Calculated properties

Formula	Symmetry	Case	Theory	Energy of a vacancy of Rh with the RPA's correction [eV]
Rh3CaGe2	P6/mmm	Vac_{Rh}^{0} center	r2SCAN with the RPA's correction	1.70